ZrMnBe2B2 (P-3m1, no. 164), (01-12) surface; r²SCAN; specific surface energy: 2.51 J/m^2
NaFeCr4S8 (Cm, no. 8), (001) surface; r²SCAN (remark: may be polar); specific surface energy: 0.41 J/m^2
MoFe3Al6Si2 (C222, no. 21), (111) surface; r²SCAN (remark: may be polar); specific surface energy: 1.91 J/m^2
Cr3FeNiSiC (F-43m, no. 216), (311) surface; r²SCAN; specific surface energy: 2.47 J/m^2
Mo8O21 (R-3m, no. 166), (0001) surface; r2SCAN+U; specific surface energy: 0.14 J/m^2
LaYO3 (Ibca), (011) surface; r²SCAN; specific surface energy: 1.05 J/m^2
MnO (P42/mnm), (100) surface; r²SCAN; specific surface energy: 0.76 J/m^2
ScNiAs (F-43m, no. 216), (331) surface, NSP calculation; r²SCAN (remark: may be polar); specific surface energy: 1.84 J/m^2